GGA-PBE gives IrNiSi$_{2}$ (iridium nickel silicide) [Pmn2$_{1}$] a near-Fermi-level density of states (DOS, window half-width ≈ 0.2 eV) of 0.181 states/eV per atom.

optB88-vdW gives an ultrathin sheet of HfTaSe$_{4}$ (hafnium tantalum selenide) [C2/m] (4 monolayers) a near-Fermi-level density of states (DOS, window half-width ≈ 0.2 eV) of 0.384 states/eV per atom.

GGA-PBE predicts that NaLaAg$_{2}$Zn$_{2}$ intermetallic [Cm] has a near-Fermi-level density of states (DOS, window half-width ≈ 0.2 eV) of 0.607 states/eV per atom.

GGA-PBE predicts that Co$_{3}$Ir intermetallic [P6$_{3}$/mmc] has a near-Fermi-level density of states (DOS, window half-width ≈ 0.2 eV) of 1.245 states/eV per atom, a degree of spin polarisation around E$_{F}$ of -4.48 % and a maximum atom-resolved spin moment of 1.501 μB.

GGA-PBEsol gives Ge2 Si2 Ti1 V1 [F222] a near-Fermi-level density of states (DOS, window half-width ≈ 0.2 eV) of 0.366 states/eV per atom.

r²SCAN gives the (010) surface of CaPtGa [Pnma] (6.6 Å film) (remark: doubtful) a near-Fermi-level density of states (DOS, window half-width ≈ 0.2 eV) of 0.462 states/eV per atom.

revPBE gives a (001) slab of rock-salt ZrN [Fm$\bar{3}$m] (4.6 Å thick) a near-Fermi-level density of states (DOS, window half-width ≈ 0.2 eV) of 0.450 states/eV per atom.

r²SCAN gives a thin film exposing the (010) face of PtGe$_{2}$ (platinum germanide) (thickness t ≈ 12 Å) a near-Fermi-level density of states (DOS, window half-width ≈ 0.2 eV) of 0.408 states/eV per atom.